{"formula": "rhombohedral SrCuAu₄Sn₂", "sg": "R3̄m", "xc": "r2SCAN", "bare intraband plasma frequency ħω_p [eV]": 4.91, "lowest unscreened intraband plasma energy over electric-field directions [eV]": 1.76, "energy of the lowest plasmon mode [eV]": 11.61, "plasmonic quality factor −ε1/ε2 at 633 nm": 0.35, "solar absorptivity of the opaque material [%]": 34, "light transmittance τv of a 10 nm layer [%]": 26}
{"formula": "triclinic Sr₂InSe₄", "sg": "P1̄", "xc": "HSE06", "calculated direct band gap [eV]": 1.79, "calculated Eg^SOC [eV]": 1.78}
{"formula": "triclinic Ni₂CoSbO₆", "sg": "P1", "xc": "r2SCAN+U", "conduction-band effective mass [m₀]": 14.00}
{"formula": "Cu3Ag2Al8", "sg": "Cmmm", "xc": "r2SCAN", "EFG Vzz (Ag) [×10²¹ V/m²]": 1.30, "electric field gradient asymmetry η at the silver nucleus": 0.38}